Computed values

DFT-PBEsol predicts that ScTiZr6Cu4 [I4mm] (ε_biax = -1.2% in the (001) plane) (remark: without LO-TO splitting) has a top zone-centre optical mode of 258 cm^-1. DFT (LDA) predicts that Cs2LiIrCl6 [Fm-3m] (remark: doubtful: it includes the strain energy of another functional's geometry) has a ΔHf of -1.60 eV per atom.